LAK predicts that a neutral O vacancy (site 1 of 2) in Na5ReO6 (space group C2/m) (36-atom cell, from the pure elements) (remark: doubtful: it includes the strain energy of another functional's geometry) has an energy of formation of 4.18 eV.
PBE predicts that O_i^0 in HfZrSi2O8 (space group Pm) (24-atom cell, from the pure elements) has an energy of formation of 1.54 eV.
PBE+D3(BJ) gives a neutral Se vacancy (site 1 of 4) in W3MoSe8 (space group P-6m2) (36-atom cell, from the pure elements) an energy of formation of 3.18 eV.
PBE gives C_Si^0 (next to 4 Si) in Si7C (space group P-43m) (32-atom cell, Si-rich) an energy of formation of -0.67 eV.